Calculated properties

Calculations on a freestanding sheet of MnGeTe₃ [R3̄] (1 monolayer) with DFT (r2SCAN) yield a total magnetic moment per atom of 0.80 μB/atom.